| Formula | Symmetry | System | Functional | Remark | Result |
|---|---|---|---|---|---|
| CsBeCl3 | C2/m | (110) surface, 14.0 Å film | HSE06 hybrid DFT | - | γ<sub>surf</sub> 0.10 J/m² |
| Ir<sub>4</sub>NbSn<sub>7</sub> | Amm2, orthorhombic | middle impurity pair | optB88-vdW | - | near-Fermi-level density of states (DOS, window half-width ≈ 0.4 eV) 0.401 states/eV per atom |
| SrTeO<sub>4</sub> | - | (100)-oriented film, around 8 angstroms thick, outermost oxygen swapped out for sulfur | HISS | - | calculated band-gap energy 0.44 eV |
| MgTl<sub>2</sub>SiSe<sub>4</sub>(100) slab | I-42m, tetragonal | 4.0 Å thick film | AM05 | - | electron affinity χ 4.56 eV |
| Sr<sub>2</sub>CrNbO<sub>6</sub> | Fm-3m, cubic | - | PBEsol+U | not the ground state | volume per atom 12.2 Å³/atom |
| SrPdAg<sub>4</sub> | F-43m, cubic | neutral Pd<sub>Ag</sub> defect, 24-atom host supercell, chemical potentials taken from the elemental phases | MACE-MPA-0 (machine-learned potential) | - | formation enthalpy -0.33 eV |
| SrLaO<sub>4</sub> | C2/m, monoclinic | - | HSE06 hybrid DFT | - | calculated band-gap energy 0.00 eV |
| Ti<sub>3</sub>Ta<sub>2</sub>NbRu<sub>6</sub> | I4mm, tetragonal | neutral V<sub>Ti</sub> defect (site 3 of 3), 24-atom host supercell, chemical potentials taken from the elemental phases | HSE06 hybrid DFT | doubtful: it includes the strain energy of another functional's geometry | formation enthalpy 1.91 eV |
| Zr8C5N3 | R-3m | S substituting for C (site 2 of 3), 1 in 10 | SOGGA | - | near-Fermi-level density of states (DOS, window half-width ≈ 0.4 eV) 0.269 states/eV per atom |
| Co<sub>4</sub>Ga<sub>3</sub>Ge | R3, rhombohedral | As<sub>Ge</sub> defect, 1 out of 4 | r2SCAN+rVV10 | - | near-Fermi-level density of states (DOS, window half-width ≈ 0.4 eV) 0.608 states/eV per atom; near-E<sub>F</sub> spin polarization -52.27 %; total magnetic moment per cell 12.01 μB; maximum site-projected spin moment 1.003 μB |
| TiWRu<sub>3</sub>Co<sub>3</sub> | P4mm, tetragonal | Zr<sub>Ti</sub> defect, 1 out of 4 | r2SCAN+rVV10+SOC | - | near-Fermi-level density of states (DOS, window half-width ≈ 0.4 eV) 1.048 states/eV per atom |
| Cu<sub>4</sub>Zn<sub>2</sub>SnGeSe<sub>8</sub> | Amm2, orthorhombic | - | WC | doubtful: it includes the strain energy of another functional's geometry | mixing enthalpy with respect to I-42m Cu<sub>2</sub>ZnSnSe<sub>4</sub> and I-42m Cu<sub>2</sub>ZnGeSe<sub>4</sub> 2.909 meV atom⁻¹ |